{"formula": "bare Co(0001) slab", "case": "bis(ethylcyclopentadienyl)ruthenium adsorbed on a full inhibitor layer of butanethiol (bound by BuSH → C4H9S* + ½ H2; 6.1 per nm²), 1.47 nm² periodic slab model", "xc": "r2SCAN+rVV10", "remark": "not checked against measurements", "energy of molecular adsorption, with negative values meaning bound [eV]": -0.50}
{"formula": "wurtzite GaN with Lu on 8.33% of the cation sites", "case": "(0001) film at -3% biaxial strain, one quasi-random Ga44Lu4N48 cell", "xc": "DFT (LDA)", "remark": "not checked against measurements", "a [Å]": 3.099, "unit-cell edge c [Å]": 5.269}
{"formula": "BaNi2Si2", "sg": "Cmcm", "case": "r2SCAN structure, axes b < a < c", "xc": "DFT-HSE06", "resistivity–mean free path product for transport along a, constant-λ approximation [×10⁻¹⁶ Ω m²]": 29.8, "(ρ₀λ)_b, constant mean free path [×10⁻¹⁶ Ω m²]": 24.2, "c-axis ρ₀λ figure of merit in the constant-mean-free-path approximation [×10⁻¹⁶ Ω m²]": 24.9, "product of bulk resistivity and electron mean free path ρ0λ (constant λ, conductivity averaged over directions) [×10⁻¹⁶ Ω m²]": 26.1}
{"formula": "scission of a free Mn₂(CO)₁₀ molecule yielding two separate Mn(CO)₅ fragments", "xc": "r2SCAN-D4//ωB97X-D3(BJ)", "remark": "not checked against measurements", "bond cleavage energy at 0 K [eV]": 1.65}
{"formula": "HfSiO₄", "sg": "I4₁/amd", "case": "substitutional boron impurity at the silicon site, charge +1, spin 1, about C2v symmetry, nucleus: Hf with 8 O at 2.05 to 2.32 Å, 2.32 Å from the atom with the most spin, mean of 2 alike", "xc": "PBEsol on HSE06 geometries", "remark": "a lower, rearranged state exists; another electronic state than HSE06's", "net spin within the atom's Voronoi cell [electrons]": -0.005}
{"formula": "reaction cyclo[C(CH3)(O)CHCHCHCHCH]* → PhMe* + O* on Mo(110)", "xc": "RPBE//rev-vdW-DF2", "Ea from the adsorbed reactant [eV]": 0.21}
{"formula": "fluorinated m-HfO₂(1̄11) with 18.3 F/nm²", "case": "reaction Hf* + 4 F* + 3 HCOOH(g) → Hf vacancy + HfF(HCOO)3(g) + 3 HF(g) at a top Hf atom (originally bonded to already come out onto the surface, 6.3 Å from its site, and has 6 F), after surface restructuring, in a cell of 1.31 nm²", "xc": "r2SCAN+rVV10", "remark": "this method missed its lab check on which materials etch; the surface has many rebuilt forms, and lower ones may exist; the surface is metastable, as it has a lower form", "overall reaction energy, normalised to the number of atoms removed [eV]": 3.23}
{"formula": "SiC (polytype 3C, space group F-43m, dopant Te, C-site dopant occupancy 6.25%, concentration 3.0×10²¹ cm⁻³)", "case": "without spin-orbit coupling, periodic arrangement of neutral dopant atoms, undoped bulk r2SCAN cell dimensions", "xc": "HSE06 on r2SCAN geometries", "remark": "this method missed its lab check", "theoretical ΔEg on doping (host-like band edges) [eV]": -0.696}